First-principles data

* Zn and Mo co-doped wurtzite AlN (37.5% and 12.5% of cation sites, respectively), stress-free, one quasi-random Al24Zn18Mo6N48 cell: DFT-HSE06 (remark: the same calculation in r2SCAN+rVV10 missed its lab check; the gap is narrow, which makes responses unsure; only r2SCAN+rVV10 found the lowest electronic state; an electronic state is unsure) high-frequency dielectric constant perpendicular to the c axis 5.90, ε∞,∥ 6.50
* Ag [Fm-3m], H migration by the interstitial mechanism, no tunneling: PBEsol + harmonic transition-state theory on rescaled r2SCAN geometries and vibrations (remark: the same calculation in r2SCAN missed its lab check on activation energies) common logarithm of the diffusion constant in m² s⁻¹ at 100 °C -10.7, common logarithm of the diffusion constant in m² s⁻¹ at 400 °C -8.8, common logarithm of the diffusion constant in m² s⁻¹ at 800 °C -8.0, effective activation energy of diffusivity, −kB d(ln D)/d(1/T), at 400 °C 0.29 eV, log10 of the diffusion pre-exponential factor D0 (m²/s) at 400 °C -6.6
* reactant complex of the gas-phase reaction Hf(CH3O)(MeCp)2(CH3) + HOSiH2OSiH2OH → Hf(OSiH2OSiH2OH)(CH3O)(MeCp)2 + CH4, singlet; second reactant: a molecular model of a pair of neighbouring silanols; surface modeled: silica: ωB97X-D3(BJ) ΔS(298 K, 1 bar) relative to separated reactants -215.8 J/(mol K), net charge of the first reactant fragment from Hirshfeld population analysis 0.18 e
* reaction SCl₂(g) + e⁻ → SCl⁻(g) + Cl(g): r2SCAN-D4//ωB97X-D3(BJ) (remark: not checked against measurements) minimum energy thermochemically required for the reaction at 0 K 0.25 eV
* MoP [P6̄m2], freestanding (101̄0) thin film (t = 0.84 nm), 6 atomic layers, unlike faces with the top one P-terminated, with 9.7 N atoms/nm² adsorbed in an ordered layer on the top face, 300 K, current along [0001]: RPBE on rescaled r2SCAN geometries (remark: not checked against measurements) ballistic conductance per unit width G/W 6.53 G₀/nm, ballistic electrical conductance divided by cross-section area 0.598 ×10¹⁵ S/m², ratio of ballistic conductance per cross-sectional area to that of the bulk 0.811, conductivity normalised by its bulk value at the same constant τ 0.901, ballistic conductance normalized to the clean-film value in the same crystallographic direction 0.791
* vacancy-compensated Ca-doped Pca2₁ HfO₂, Ca on 3.12% of cation sites and vacancies on 1.56% of O sites, (111) film at +3% biaxial strain, one quasi-random Hf31CaO63 cell: DFT-r2SCAN (remark: not checked against measurements) lattice parameter a 5.328 Å, lattice constant b 5.098 Å, c-axis lattice parameter 5.122 Å
* CaTiO₃ (perovskite, 8 f.u. cell, 6 Zr in place of Ti), one quasi-random cell, stress-free: DFT-PBEsol (remark: not checked against measurements) formation energy relative to 0.25 perovskite CaTiO₃ + 0.75 perovskite CaZrO₃ 53.4 meV per formula unit
* isolated Au atom on substrate-free 1H-NbS₂ single layer with a through-thickness S divacancy, one S atom missing from each face at the same lateral site: r2SCAN+rVV10 on rev-vdW-DF2 geometries (remark: not checked against measurements; leaving the opening costs more; noisy, as this method makes the sheet falsely magnetic) penetration barrier through the sheet from the landing site 1.38 eV
* the reaction CpH* → (Cp)* + H* on Mo(111): harmonic transition-state theory on rev-vdW-DF2 (remark: this method missed its lab check on barriers) log₁₀ of the forward rate constant kf (s⁻¹) at 200 °C 10.0, log₁₀ of the forward rate constant kf (s⁻¹) at 300 °C 10.6, log₁₀ of the forward rate constant kf (s⁻¹) at 400 °C 11.0, log10 kb (s⁻¹ per site, unit coverages) at 300 °C 3.5, log10 of the reactive sticking probability at 300 °C 0.0
* single Ag adatom on a MoS₂ monolayer: r2SCAN+rVV10 nearest-neighbor S distance at the lowest-energy site 2.71 Å, height h at the preferred adsorption site, above the top atom of the clean surface 2.02 Å, Bader charge at the most stable site 0.29 e, absolute Hirshfeld spin moment of the adatom at its most stable site 0.41 μ_B
* Si [Fd3̄m], Si-site Sb impurity at the Frank partial bounding an extrinsic stacking fault, Burgers vector 1/3⟨111⟩, line along ⟨110⟩, fault plane (111), core structure: 5/7 ring, with every atom fourfold, one defect per 15.4 Å of line: HSE06 on r2SCAN geometries (remark: the same calculation in r2SCAN missed its lab check) binding energy to the dislocation in charge state +1 (positive = attractive) 0.46 eV
* ZnMe2 adsorbed on bare bixbyite In2O3(111), coverage 0.56 per nm², intact: r2SCAN+rVV10 (remark: at best metastable, as a reacted form is lower in r2SCAN+rVV10) Bader net charge on the adsorbed molecule or its fragments 0.00 e, adsorbate-induced shift of the vacuum level 0.10 eV
* hydroxylated β-Ga2O3(010), with 5.8 terminal OH and 5.8 bridging OH per nm², surface O atom (bonded to Ga, and to Si of the adsorbate; accepting 2 H bonds from O; 0.5 Å below the adsorbate-free surface's top heavy atom) beside the adsorbed product of the step O-H* + SiMe3(NMe2) → O-SiMe3* + HNMe2, coverage 0.73 per nm²: r2SCAN on r2SCAN+rVV10 geometries (remark: the product may have lower forms) ground-state q_Bader(O) -1.50 e, final-state Bader charge of O, including the core-hole charge -0.88 e
* reaction Ti(CH3)2Cp2* → Ti(CH3)2(Cp)* + (Cp)* on Al-terminated Al3Ti(110): optB88-vdW//rev-vdW-DF2 (remark: this method puts whole depositions too far uphill) surface reaction energy ΔE, each adsorbate in its own cell -0.31 eV
* gas-phase dissociative electron attachment e⁻ + BBr3(PMe3) → BBr2(PMe3)⁻ + Br: ωB97M-V//ωB97X-D3(BJ) (remark: not checked against measurements) minimum energy thermochemically required for the reaction at 0 K 3.45 eV
* reaction of MoOF₄ with HCl to form MoOClF₃ and HF in the gas phase: PBE0-D3(BJ)//ωB97X-D3(BJ) (remark: the same calculation in ωB97M-V missed its lab check on transition metals' reaction enthalpies) reaction enthalpy ΔHr (298 K) 14.3 kJ/mol